Computed values

1. Cd2 Se3 Te1 Zn2 in Cm: Stillinger-Weber (force field) (remark: without LO-TO splitting) highest phonon wavenumber at q = 0 (without LO–TO splitting) 307 cm⁻¹
2. Ga4 In1 P5 in Cm: PET-MAD-S 1.6 (machine-learned potential) (remark: without LO-TO splitting) highest phonon wavenumber at q = 0 (without LO–TO splitting) 371 cm⁻¹
3. Au1 Pd1 Sn8 in C222: MACE-MPA-0 (machine-learned potential) (remark: without LO-TO splitting) highest phonon wavenumber at q = 0 (without LO–TO splitting) 138 cm⁻¹
4. Bi3 Sb1 Se1 Te5 in Cm: PET-OMAD-S (machine-learned potential) (remark: without LO-TO splitting) highest phonon wavenumber at q = 0 (without LO–TO splitting) 155 cm⁻¹
5. Al4 As1 P2 Sb1 in Cm: PBE (remark: without LO-TO splitting) highest phonon wavenumber at q = 0 (without LO–TO splitting) 407 cm⁻¹
6. Co1 Rh1 in P6<sub>3</sub>/mmc: MACE-MPA-0 (machine-learned potential) (remark: without LO-TO splitting) highest phonon wavenumber at q = 0 (without LO–TO splitting) 238 cm⁻¹
7. In1 O3 Sc1 in R-3: SevenNet-l3i5+D3(BJ) (machine-learned potential) (remark: without LO-TO splitting) highest phonon wavenumber at q = 0 (without LO–TO splitting) 609 cm⁻¹
8. CoPtNi in P4/nmm: SevenNet-0 (machine-learned potential) (remark: without LO-TO splitting) highest phonon wavenumber at q = 0 (without LO–TO splitting) 277 cm⁻¹
9. Al1 Ga1 In1 N3 in Cm: PET-MAD-S 1.6 (machine-learned potential) (remark: without LO-TO splitting) highest phonon wavenumber at q = 0 (without LO–TO splitting) 726 cm⁻¹
10. YSc2In2N5 in I4mm: PET-OMat-S (machine-learned potential) (remark: without LO-TO splitting) highest phonon wavenumber at q = 0 (without LO–TO splitting) 595 cm⁻¹
11. In2 P1 Sb1 in P3m1: PBE (remark: without LO-TO splitting) highest phonon wavenumber at q = 0 (without LO–TO splitting) 277 cm⁻¹
12. Co2 Pd1 Pt1 in Pmmm: PBE (remark: without LO-TO splitting) highest phonon wavenumber at q = 0 (without LO–TO splitting) 216 cm⁻¹